Computed values

PET-OMat-S (machine-learned potential) gives CdZn2S3 (space group Cmc21) an energy of mixing from CdS and ZnS in the P63mc structure of 4.711 meV/atom.